| crystal | case | functional | Hirshfeld charge on the Cr atom [e] | Hirshfeld charge on the cyclopentadienyl ligand [e] | Hirshfeld charge on the hydroxo ligand [e] | Hirshfeld spin population on the Cr atom | Hirshfeld spin population on the cyclopentadienyl ligand | Hirshfeld spin population on the hydroxo ligand |
|---|---|---|---|---|---|---|---|---|
| gaseous CrCp(OH)⁺ | quartet, cation of: (cyclopentadienyl)(hydroxo)chromium | ωB97X-D3(BJ) | 0.76 | 0.36 | -0.12 | 3.02 | -0.03 | 0.01 |